Computed values

At the RPBE//rev-vdW-DF2 level, the reaction CH3CH2OH* → CH2CH2OH* + H* on Mo(110) precovered with 10.7 O per nm² (1.12 nm² cell) (remark: the layer has a lower arrangement that the search missed; the layer rearranges into a higher form than its reference, and a lower one may exist; any barrier to entering the layer is left out) shows an E$_a$,app (from the gas-phase reactant) of 1.09 eV.